Calculated properties

r2SCAN run on amorphous InGaZnO4 (cooled at 270 K/ps), O atom (bonded to 2 Ga and 1 Zn; 2.58 Å from the defect) at an O vacancy (charge +2; the missing O was bonded to 2 In and 1 Ga; nearest metals Ga at 1.9 Å, In at 2.4 Å, In at 2.6 Å, Ga at 3.5 Å and Ga at 3.5 Å) (remark: such values missed their lab check; a learned potential made the glass; the sign means little, as η is near 1) finished: ¹⁷O NMR quadrupolar coupling parameter C_Q = 5.28 MHz, asymmetry ηQ of the quadrupole coupling tensor = 0.95